| Crystal | Symmetry | Functional | Bulk modulus [GPa] | experiment |
|---|---|---|---|---|
| tetragonal V2O5 (vanadium pentoxide) | P4/n | r2SCAN+U+rVV10 | 40 | V2O5 (Pmmn): bulk modulus 50 GPa |
| cubic NaBiTe2 | Fd-3m | r2SCAN+rVV10 | 34 | - |
| trigonal InSiTe3 | P-31m | r2SCAN+rVV10 | 27 | - |
| KCr7O12 | R-3 | r²SCAN | 220 | - |